Computed values

Within r2SCAN meta-GGA, intermetallic CrAu5 (Cmmm, No. 65) is found to have a cell length a of 4.112 Å, a b-axis length of 12.38 Å, a cell parameter along the c axis of 4.069 Å, a density of 16.63 g/cc, an average distance from each atom to its closest neighbor of 2.871 Å and an average bond length from Cr to its 12 closest atoms of 2.883 Å.
intermetallic V5Ru (Cmmm, No. 65) was studied in r2SCAN meta-GGA, where its cell length a equals 4.226 Å, its b-axis length equals 8.953 Å, its cell parameter along the c axis equals 4.168 Å, its density equals 7.492 g/cc, its average distance from each atom to its closest neighbor equals 2.559 Å and its average bond length from V to its 8 closest atoms equals 2.576 Å.
NaSmTe2 (R-3m) was studied in DFT (PBEsol), where its cell length a equals 4.495 Å, its cell parameter along the c axis equals 21.94 Å, its density equals 5.561 g/cc, its average distance from each atom to its closest neighbor equals 3.149 Å and its average bond length from Na to its 6 closest atoms equals 3.229 Å.
Within r2SCAN meta-GGA, TaMoN (P4/nmm) is found to have a cell length a of 3.081 Å, a cell parameter along the c axis of 7.831 Å, a density of 12.99 g/cc, an average distance from each atom to its closest neighbor of 2.196 Å and a mean Mo NN distance of 2.191 Å. Experimentally, TaMoN (P4/nmm) has a = 3.081, c = 7.8 Å (Z phase, filled θ-CuTi type).